Formula, Symmetry, Method, Remark, Result
C1 P1 Ti1 V1, P3̄m1, r2SCAN, -, bulk modulus 215 GPa
Ba1 Te5 U2, I4/mcm, HSE06, -, calculated least direct gap 0.71 eV
Ga1 Mn1 S5 Sr2, P1, HSE06, -, calculated band gap 1.31 eV
Ca1 O9 V4, P4/n, r²SCAN+U, -, electron density of states mass 14 m_e; effective density of conduction states at 300 K 1.4e+21 per cm³; distance to the next conduction band of its spin 0.00 eV; hole mass 17 m_e; hole density of states mass 20 m_e; effective density of valence states at 300 K 2.3e+21 per cm³
Sr2Rh4ZnGa3, P-4m2, r2SCAN, -, formation energy -0.67 eV/atom
Au1 Ba1 Mg1 Zn2, Imm2, r2SCAN, -, absorption of a small sphere in water (400 to 700 nm) 23 μm²/μm³; absorption of a small sphere in water (700 to 1350 nm) 4.0 μm²/μm³
C1 Ce2 N4, P3̄m1, r2SCAN, -, electron mass (in the ab plane) 48 m_e
TaPd5, Cmmm, r2SCAN, -, colour CIELAB (L*) 82; colour CIELAB (a*) 4; colour CIELAB (b*) -2; colour CIELAB (C*) 4
Tl2CeUS4, P2/m, r²SCAN+rVV10, -, volume 27.6 Å³/atom
Pt1 V1, Pmma, r2SCAN, -, "sizes of spin moments (with spin-orbit coupling, V) 1.33 μB"
Cs1 I1 O8 P2, C2/m, r²SCAN shifted to the HSE06 gap, -, refractive index at 589 nm (at 31° from a) 1.88; refractive index at 589 nm (along b) 1.97; refractive index at 589 nm (at 25° from c) 2.00
MnRhPdSn, I-4m2, r2SCAN, -, field gradient Vzz (Mn) 0.43 ×10²¹ V/m²; field gradient's asymmetry (Mn) 0.00; quadrupole coupling size (Mn) 3.43 MHz; highest NQR line (Mn) 1.03 MHz; field gradient Vzz (Rh) -0.36 ×10²¹ V/m²; field gradient's asymmetry (Rh) 0.47
K1 Sc3 Te5, C2/m, r²SCAN+rVV10, -, formation energy -1.46 eV/atom
Y2Rh2Pd, P4/mbm, r2SCAN, -, calculated band gap 0.00 eV
Co1 F8 Hf1 Na2, Cmmm, r²SCAN+U, -, magnetisation 0.21 T
Ge3 La5 P1, P6₃/mcm, HSE06, -, calculated band gap 0.00 eV
Ba2 Ni5 Zn12, R3̄m, r2SCAN, -, reflectance (450 nm) 53 %; reflectance (550 nm) 54 %; reflectance (633 nm) 55 %; reflectance (650 nm) 55 %
K2BaBe2H8, R-3m, r2SCAN, -, volume 13.3 Å³/atom
Au2 K1 O4, I4₁/a, r2SCAN, -, magnetic moment 0.14 μB/atom
BaCu2Al9, I41/amd, r2SCAN, -, mean Bader charge (Ba) 1.07 e; mean Bader charge (Cu) -1.55 e; mean Bader charge (Al) 0.22 e
F6 Fe1 Rb3, Fm3̄m, r²SCAN+U shifted to the HSE06 gap, -, refractive index at long wavelengths 1.45; electronic permittivity 2.11; refractive index at 589 nm 1.46; Abbe number 66; onset of direct absorption at 1 per μm 6.45 eV; calculated onset above band gap 1.05 eV
Cu3 Mg4, I4/mmm, r2SCAN, "metallic, and in good metals electrons carry most of the heat", bulk over shear modulus 1.61; longitudinal sound speed 5.24 km/s; transverse sound speed 3.05 km/s; mean sound speed 3.39 km/s; Debye temperature 396 K; minimum lattice thermal conductivity 0.97 W/(m K)
As1 Li1 N1 Pa1, P4/nmm, r2SCAN, -, "electrons per atom (filled shells, As 4p) 4.0; band centre from the valence band top (filled shells, As 4p) -2.07 eV; electrons per atom (filled shells, N 2p) 3.6; band centre from the valence band top (filled shells, N 2p) -4.02 eV"
As1 Sr1, P6̄m2, r²SCAN+rVV10, -, mean Bader basin volume (Sr) 21.0 Å³; mean Bader basin volume (As) 40.3 Å³
Au1 Cu4 Ga1, Pmmn, r2SCAN, "metallic, and in good metals electrons carry most of the heat", bulk over shear modulus 3.81; longitudinal sound speed 4.31 km/s; transverse sound speed 1.90 km/s; mean sound speed 2.14 km/s; Debye temperature 271 K; minimum lattice thermal conductivity 0.81 W/(m K)
Ag3 Mg4 Sr2 Zn1, P4̄m2, r2SCAN, -, mean Bader charge (Sr) 1.37 e; mean Bader charge (Mg) 1.28 e; mean Bader charge (Ag) -2.14 e; mean Bader charge (Zn) -1.44 e
ZnRu2O6, P42/mnm, r²SCAN shifted to the HSE06 gap, -, calculated onset above band gap 0.01 eV; onset of direct absorption at 10 per μm 1.61 eV; direct absorption at 589 nm 43 per μm; efficiency of an ideal solar cell 0.5 μm thick by direct absorption 32.4 %
BaNi2Ge, R-3m, r2SCAN, -, "electrons per atom (filled shells, Ba 5p) 6.0; band centre from the Fermi level (filled shells, Ba 5p) -13.95 eV; electrons per atom (filled shells, Ni 3d) 9.0; band centre from the Fermi level (filled shells, Ni 3d) -1.83 eV; electrons per atom (filled shells, Ge 4s) 1.5; band centre from the Fermi level (filled shells, Ge 4s) -9.30 eV"
Fe1 O6 Pa1 Sr2, Fm3̄m, r²SCAN+U shifted to the HSE06 gap, -, refractive index at long wavelengths 2.03; electronic permittivity 4.13; refractive index at 589 nm 2.09; Abbe number 27; onset of direct absorption at 1 per μm 3.87 eV; calculated onset above band gap 0.27 eV
ordered IrGa₀.₅Al₀.₅, P4/mmm, r2SCAN, -, states at the Fermi level per eV per atom of its element (Ir 5d) 0.36; states at the Fermi level per eV per atom of its element (Ga 4s) 0.035; states at the Fermi level per eV per atom of its element (Ga 4p) 0.079; states at the Fermi level per eV per atom of its element (Al 3p) 0.074
Ca1 La2 Sn9, P4/mmm, r2SCAN, -, mean Bader basin volume (Ca) 14.4 Å³; mean Bader basin volume (La) 23.0 Å³; mean Bader basin volume (Sn) 29.7 Å³
Ti3Co4Sn, P4/mmm, r2SCAN, -, mean Bader basin volume (Ti) 9.8 Å³; mean Bader basin volume (Co) 15.5 Å³; mean Bader basin volume (Sn) 18.2 Å³